{"compound": "amorphous InGaZnO4 of low density (5.53 g/cm³)", "system": "O atom (bonded to 1 In and 2 Ga; 3.27 Å from the defect) at interstitial H (charge -1; as a hydroxyl; nearest metals Ga at 2.4 Å, Zn at 2.5 Å, In at 3.1 Å, Ga at 3.4 Å and Zn at 3.6 Å)", "method": "HSE06 on r²SCAN geometries", "remark": "such values missed their lab check; a learned potential made the glass; metals trap two of the electrons, and in HSE06 such forms are almost never as stable as charge +1; includes a lasting rearrangement of the glass", "C_Q(¹⁷O) [MHz]": 5.68}